Calculated properties

1. Pd2Ag (space group I4/mmm): PET-OMat-S (machine-learned potential) E_form -0.04 eV per atom
2. SbCr2AlO6 (space group R3): HSEsol (remark: without LO-TO splitting) highest phonon wavenumber at q = 0 (without LO–TO splitting) 715 cm^-1
3. ordered CuGaS0.5Te1.5 (space group P1), P1 atomic arrangement with 50% mixed pairs: HSE06 lattice parameter a 5.912 Å, cell length b 5.879 Å, lattice constant c 7.189 Å, theoretical density 5.604 g/cm^3, nearest-neighbor distance averaged over all atoms 2.434 Å
4. Au2Ag6Bi (space group Immm), +0.75% shear strain between [100] and [001]: r2SCAN+SOC (remark: doubtful) DOS within ~0.2 eV of EF 0.252 states/eV per atom
5. C12H12Cl12 (space group P-1): r2SCAN+rVV10 E_form -0.24 eV per atom
6. ordered HfSn0.5Si0.5O4 (space group P2/m): optB88-vdW electron effective mass 0.45 m0
7. AlAg2Ti (space group P4/mmm): PBEsol softest optical mode frequency at q = 0 (negative if unstable) 92.59 cm^-1
8. RhSeSO8 (space group Cm): rev-vdW-DF2 reflectance (589 nm) 15.15 %, 589 nm refractive index 2.245, imaginary part of the refractive index at 589 nm 0.231, 193 nm refractive index 1.455, imaginary part of the refractive index at 193 nm 0.724
9. RbTlSc2Te4 (space group P-6m2): HSE06 average volume per atom 33.0 A^3/atom
10. NiZr4N5 (space group I4/m): HSE06 magnetic moment per atom 0.20 μB per atom
11. NbTa2B4 (space group Immm): MS-B86bl (remark: doubtful: it includes the strain energy of another functional's geometry) E_form -0.78 eV per atom
12. FeCeO3 (space group R-3c): PBEsol (remark: doubtful) E_form -2.39 eV per atom